Task: estimate the MACE-MPA-0 (machine-learned potential) result for FeRu2V5 (I4/mmm, No. 139) (remark: without LO-TO splitting).
Answer: highest optical phonon frequency at Γ 302 1/cm

Q: What does HSEsol give for V2NbCu3 (P4/mmm) (remark: without LO-TO splitting)?
A: The highest optical phonon frequency at Γ is 280 1/cm.

Task: estimate the vdW-DF-cx result for NaIrS2 (P-3m1) (remark: without LO-TO splitting).
Answer: highest optical phonon frequency at Γ 343 1/cm

Task: estimate the GGA-PBEsol result for PdRu3Zr8 (P4/mmm, No. 123) (remark: without LO-TO splitting).
Answer: highest optical phonon frequency at Γ 239 1/cm

Q: What does PET-OMAD-S (machine-learned potential) give for Li2SiSe3 (Cmc21, No. 36) (remark: without LO-TO splitting)?
A: The highest optical phonon frequency at Γ is 468 1/cm.

Q: What does MACE-MPA-0 (machine-learned potential) give for AlCuNi2 (P2/m, No. 10) (remark: without LO-TO splitting)?
A: The highest optical phonon frequency at Γ is 317 1/cm.

Task: estimate the MACE-MPA-0 (machine-learned potential) result for BiCaSbB2O7 (R3, No. 146) (remark: without LO-TO splitting).
Answer: highest optical phonon frequency at Γ 905 1/cm

Task: estimate the GGA-PBEsol result for KO3Br (P21/m, No. 11) (on the lattice of KO3Cl) (remark: without LO-TO splitting).
Answer: highest optical phonon frequency at Γ 806 1/cm